Calculated properties

| compound | case | method | remark | result |
|---|---|---|---|---|
| an O vacancy with added NH near the interface of orthorhombic HfO2(100) on amorphous SiO2 | 0.7 Å into the orthorhombic HfO2 from interface 1 | TASK | one site in one model; a metastable level in HSE06; the same calculation in HSE06 missed its lab check | ε(+1/0) − E_VBM (orthorhombic HfO2) 1.20 eV |
| an O vacancy near the interface of orthorhombic HfO2(100) on amorphous Al2O3 | 0.1 Å into the orthorhombic HfO2 from interface 2, at a site bonded to 1 Al + 2 Hf | HISS | one site in one model; a metastable level in HSE06; includes a wider rearrangement of the stack; the same calculation in HSE06 missed its lab check | ε(-1/-2) − E_VBM (orthorhombic HfO2) 6.09 eV |